Simulation summary

With learned potential, on a structure that it relaxed and DFT didn't, we obtain for a (0 0 1)-oriented Ir3Be2 surface (I4/mmm, no. 139) an adsorption energy of N by a learned potential, on a structure that it relaxed and DFT didn't of -0.15 eV, an adsorption energy of O by a learned potential, on a structure that it relaxed and DFT didn't of -0.08 eV and an adsorption energy of N less that of O by a learned potential, on a structure that it relaxed and DFT didn't of -0.07 eV.
Calculations on a (0 1 0)-oriented Mo3GaB3 surface (Cmcm, no. 63) with r2SCAN+rVV10 yield a work function of 4.00 eV.
With DFT-r2SCAN, we obtain for Ca3YNi6 (Amm2, no. 38) a density of 4.92 g/cm³, an energy above competing phases of 74 meV/atom, a cohesive energy of 3.96 eV/atom and a states at Fermi level of 0.27 per eV per atom.
With r2SCAN+rVV10, we obtain for BiRhTe (P213) an energy of formation of -0.44 eV/atom.
Calculations on wz-Al2GaInN4 (thickness t = 8 µm, doping N = 1 × 10¹⁶ cm⁻³) with DFT-PBEsol yield an energy above the binaries of 67.5 meV per atom.
Calculations on Ga-doped Si (10^20 cm⁻³) grown at 1200 °C with r2SCAN (remark: in holes, at the solubility limit) yield a log10 of the doping limit per cm³ of 20.51.
Calculations on PbErBiO4 (P42/m) with DFT-r2SCAN yield a volume of 19.2 Å³/atom.
With DFT-r2SCAN, we obtain for HfV2Ga4 (I4/mmm, no. 139) a net moment of 0.00 μB/atom.
Calculations on a (1 0 1)-oriented tetragonal SnP surface with r2SCAN+rVV10 yield a surface energy of 0.55 J/m2.
With an estimate of the light of Eu²⁺ (r2SCAN+U ΔSCF, scaled to measurement, and a learned potential's force constants for a structure that it relaxed and DFT didn't), we obtain for NaBa4B3N6 (Im-3m, no. 229) an estimated energy of Eu²⁺'s 5d-4f emission of 1.92 eV.
With DFT-HSE06, we obtain for In(OH)3 (R3c, no. 161) a computed least direct gap of 4.65 eV. When In(OH)3 (Im-3) is measured, the band gap is 5.15 eV.
With r2SCAN+rVV10, we obtain for TmCuTe2 (P3m1, no. 156) a density of 7.49 g/cm³ and an energy above competing phases of 33 meV/atom.